Simulation summary

Task: estimate the RPBE//rev-vdW-DF2 result for CHCHCCHCCH* → CHCCHCCHC* + H* on Rh(100).
Answer: E$_{TS}$ − E$_{IS}$, with the adsorbed reactant as initial state 0.72 eV

Q: What does rev-vdW-DF2 give for the reaction HCHO* → CH2* + O* on Ru(0001) precovered with 11.8 O per nm² (1.02 nm² cell) (remark: this method missed its lab check on clean surfaces' barriers; the barrier may be too high, as the path starts above the reactants' lowest state; the layer rearranges into a higher form than its reference, and a lower one may exist)?
A: The E$_{TS}$ − E$_{IS}$, with the adsorbed reactant as initial state is 1.31 eV, the reverse E$_{a}$ relative to isolated adsorbed products is 1.27 eV, the transition-state energy referenced to the vapour-phase reactant is 0.80 eV and the ΔE$_{a}$,app (covered − clean), with gas-phase reference states is 1.36 eV.

Task: estimate the rev-vdW-DF2 result for the reaction Ir(C2H4)2(acac)* → Ir(C2H4)2* + acac* on Ir(111) precovered with 7.4 O per nm² (1.61 nm² cell, acac: acetylacetonate) (remark: this method missed its lab check on clean surfaces' barriers).
Answer: E$_{TS}$ − E$_{IS}$, with the adsorbed reactant as initial state 1.03 eV, transition-state energy referenced to the vapour-phase reactant -0.61 eV and ΔE$_{a}$,app (covered − clean), with gas-phase reference states 1.44 eV